compound; symmetry; case; theory; remark; result
a-InGaZnO (In:Ga:Zn = 1:1:4); -; "In atom (bonded to 6 O; 3.92 Å from the defect) at an O vacancy holding one H (charge -1; as H on metal; the missing O was bonded to 1 In and 3 Zn; nearest metals Zn at 1.6 Å, Zn at 1.8 Å, In at 2.0 Å, Zn at 2.1 Å and Zn at 3.5 Å)"; r2SCAN; "not checked against measurements; a learned potential made the glass; it may ionize in a larger cell; metals trap two of the electrons, and in HSE06 such forms are almost never as stable as charge +1; without the cell's charged background, about 0.2 eV higher per unit of positive charge; with the core hole its sign may differ"; "initial-state contribution to the In 1s binding energy shift from the average over In atoms in the defect-free film -0.03 eV; ΔEB(In 1s, initial state) with respect to the same site in the defect-free cell 0.06 eV"
otherwise H-terminated 4H-SiC(0001); -; reaction Br* + H* → HBr(g) (recombinative desorption) at two neighbouring top atoms (Si-Br and Si-H), slab area 0.98 nm² per cell; HSE06-D3(BJ)//r2SCAN+rVV10; not checked against measurements; reaction energy ΔE with the products at infinite separation 4.38 eV
amorphous InGaZnO4 of low density (4.75 g/cm³); -; "O atom (neighbours Zn at 1.85 Å (which has 3 O), Zn at 1.91 Å (4 O), In at 2.17 Å (5 O); 2.7 Å from the defect) with the most spin in its sphere at interstitial H (charge 0; as H on metal; nearest metals Zn at 1.7 Å, Ga at 2.0 Å, Zn at 3.3 Å, Zn at 3.7 Å and In at 3.7 Å)"; LAK on r2SCAN geometries; "a learned potential made the glass; the structure isn't a minimum in HSE06; this form is never the stable one in HSE06"; "¹⁷O isotropic hyperfine coupling constant -46.0 MHz; ¹⁷O hyperfine principal value (smallest in magnitude) -6.0 MHz; principal value of A(¹⁷O) with the second-largest magnitude -6.0 MHz; principal ¹⁷O hyperfine coupling constant of largest magnitude -126 MHz"
diamond cubic elemental silicon; Fd-3m; interstitial Hf atom (Hf_i), charge +1, spin 3/2, about Td symmetry, nucleus: Si with 4 Si at 2.36 Å, 8.06 Å from the atom with the most spin, mean of 24 alike; HSE06; the isotropic part lacks core polarization; "²⁹Si principal hyperfine coupling constant (smallest in magnitude) -2.27 MHz; ²⁹Si hyperfine parameter A2 (principal values ordered by magnitude) -2.31 MHz; ²⁹Si principal hyperfine coupling constant of largest magnitude -2.50 MHz"